ωB97M-V//ωB97X-D3(BJ) predicts that the gas-phase dissociation Co(EtCp)(OH)⁺ → Co(OH)⁺ + EtCp (remark: not checked against measurements; a ground state's spin is unsure) has an energy change on dissociation at 0 K of 3.74 eV.

r2SCAN on HSE06 geometries predicts that Be on C's site next to Si on C's site in C (Fd-3m) (charge -1, spin 1/2, about C3v symmetry, nucleus: C with 3 C at 1.52 Å and 1 Si at 1.75 Å, 1.75 Å from the atom with the most spin, mean of 3 alike) (remark: in a test radical the isotropic part was over 25% off the all-electron value) has a ¹³C Fermi contact term a of 10.4 MHz and a b(¹³C) (where A∥ = a + 2b) of 2.28 MHz.

LAK on r2SCAN geometries predicts that a Zn atom (bonded to 4 O; 2.98 Å from the defect) at an O vacancy holding one H (charge -1; as H on metal; the missing O was bonded to 2 In and 2 Zn; nearest metals Zn at 1.9 Å, In at 1.9 Å, Zn at 2.4 Å, In at 2.6 Å and Zn at 3.0 Å) in amorphous In-Zn-O with In:Zn = 1:2 (remark: such values missed their lab check; a learned potential made the glass; it may ionize in a larger cell; metals trap two of the electrons, and in HSE06 such forms are almost never as stable as charge +1) has a QCC C_Q for Zn-67 of 18.4 MHz.

r2SCAN+rVV10 gives the reaction Mg* + PF3(g) → Mg(PF3)* at a top Mg atom (originally bonded to 5 Cl) on MgCl2(10-14) surface (A = 1.56 nm² per surface cell) (remark: not checked against measurements) an energy of reaction for ligand uptake of -0.43 eV.

r2SCAN+rVV10//rev-vdW-DF2 predicts that Ti(CH3CH(CH3)O)3(CH3C(CH3)O) adsorbed on Si/Ti-terminated Ti5Si3(0001) (remark: the same calculation in rev-vdW-DF2 missed its lab check; run without spin, with rev-vdW-DF2's change with spin added; the program warned about an electronic state) has a formation energy referenced to solid Ti and gas-phase CH4, H2O and H2 of 1.91 eV.

r2SCAN ΔSCF gives an O atom (bonded to 3 Hf at 2.01 to 2.22 Å; 2.5 Å from the defect's centre; 4.9 Å into the monoclinic HfO2(001) from the electrode's outer plane) at F on O's site (2.7 Å into the monoclinic HfO2(001) from the electrode's outer plane) in a stack of Ti3AlC(001)/m-HfO2(001)/Ti3AlC(001) stack (remark: atoms' shifts narrowly missed their lab check; one small model of the interface; atoms move off their sites; the stack's own moments are left out) an O 1s core-level shift relative to the same atom in the defect-free structure of -0.35 eV.

HSE06 at r2SCAN's lattice predicts that N_{O}-Y_{Hf} in polar orthorhombic HfO2 (No. 29) (charge state 0, 3-fold coordinated O site, C1 symmetry) has a N–O bond length at the defect of 1.511 Å.

G0W0@ωB97X-D3(BJ)//ωB97X-D3(BJ) gives gaseous ZrCp2Me (name: bis(cyclopentadienyl)(methyl)zirconium) (remark: not checked against measurements) an ionization energy of occupied level 7, counted from the highest, degenerate levels grouped of 13.0 eV, an ionization energy of occupied level 8, counted from the highest, degenerate levels grouped of 13.6 eV, an ionization energy of occupied level 9, counted from the highest, degenerate levels grouped of 13.8 eV, an ionization energy of occupied level 10, counted from the highest, degenerate levels grouped of 17.5 eV, an ionization energy of occupied level 11, counted from the highest, degenerate levels grouped of 18.0 eV and an ionization energy of occupied level 12, counted from the highest, degenerate levels grouped of 20.4 eV.

DD-PBE0 on HSE06 geometries gives interstitial Mo in wurtzite GaN (P63mc) (charge +3, spin 3/2, about Cs symmetry, nucleus: Ga with 4 N at 1.81 to 2.07 Å and 1 Mo at 2.44 Å, 2.44 Å from the atom with the most spin, mean of 2 alike) (remark: the isotropic part lacks core polarization) an isotropic hyperfine parameter a(⁶⁹Ga) of -29.8 MHz and a b(⁶⁹Ga) (axial hf term, A∥ = a + 2b) of 2.72 MHz.

r2SCAN gives an O atom (bonded to 3 In; 3.07 Å from the defect) at an O vacancy with one H 2.6 Å away (charge -1; as H on metal; the missing O was bonded to 4 In; the metals nearest to the vacant site are In at 1.8 Å, In at 2.1 Å, In at 2.3 Å, In at 3.0 Å and In at 3.9 Å) in In2O3 with an amorphous structure (remark: not checked against measurements; a learned potential made the glass; it may ionize in a larger cell; metals trap two of the electrons, and in HSE06 such forms are almost never as stable as charge +1; without the cell's charged background, about 0.2 eV higher per unit of positive charge; with the core hole its sign may differ) an O 1s binding energy shift in the initial-state approximation, relative to the O mean in the pristine film of -0.50 eV and an initial-state chemical shift of the O 1s XPS binding energy from the same atom's defect-free value of 0.19 eV.

r2SCAN molecular dynamics gives one impact of a neutral 25 eV Ar atom on reconstructed a-SiO2 surface with F (incident along the normal, aimed at a point 0.1 Å from the highest atom, which is F, on a line that passes 0.10 Å from F 0.8 Å above the top and 1.02 Å from Si 0.4 Å below the top, slab at 0 K) (remark: not checked against measurements; a longer run might end differently; the slab is thin for this impact; one trajectory, not a mean; a learned potential made the glass) a number of the slab's bonds left broken between the atoms that remain, after relaxing of 1 and a number of new slab bonds among the atoms that stay, after relaxing of 2.

RPBE on rescaled r2SCAN geometries predicts that interstitial N paired with V substituting for Cu in Cu (No. 225) (supercell size: 108 sites) (remark: not checked against measurements; only an order of magnitude, with no vibrational entropy) has a log₁₀ K_pair at 100 °C (dilute-limit equilibrium ratio of pair concentration to the product of isolated-solute concentrations, all per host atom) of 20.6 and a log₁₀ K_pair at 400 °C (dilute-limit equilibrium ratio of pair concentration to the product of isolated-solute concentrations, all per host atom) of 11.8.

ωB97M-V/SMD//B3LYP-D4 gives the first transition state in the aqueous cleavage of the Al-N bond of Al(OH)2(H2O)-NHAl(OH)2(H2O) (a cluster model of AlN) by H3PO4 (3 further explicit waters, etchant at 1 mol/L, a path on which the metal first binds the new group; at this point: Al-O forms) a Wiberg bond order of the Al–O bond being formed of 0.17.

PBEsol on r2SCAN geometries gives an extra Ru atom in amorphous Y2O3 (charge 0, mean over cells' lowest sites) (remark: not checked against measurements; a learned potential made the glass; the glass settled further in some cells) a dissolution energy relative to bulk Ru of 3.31 eV and a solution energy relative to a free Ru atom of -4.46 eV.

r2SCAN predicts that a V_{N} center in BN (No. 216) (μ_tot(q = +3) = 0 μB, μ_tot(q = +2) = 1 μB) (remark: one charge would lose its carrier to a band; this method missed its lab check) has a (3+/2+) thermodynamic transition level above the valence band edge of -0.16 eV and a (3+/2+) thermodynamic transition level below the conduction band edge of 5.15 eV.

harmonic transition-state theory on optB88-vdW//rev-vdW-DF2 gives the loss of one O atom from adsorbed O3 to the Rh(111) surface, leaving O2* and O*, at an oxygen precoverage of 9.9 atoms per nm² (lateral cell area: 1.01 nm²) (remark: the same calculation in rev-vdW-DF2 missed its lab check on clean surfaces' barriers; the layer rearranges into a higher form than its reference, and a lower one may exist; the saddle has no imaginary mode on a rigid slab; the search may have missed a lower arrangement of the layer) a log10 of the backward rate constant in site⁻¹ s⁻¹ at 300 °C and unit coverages of -0.9.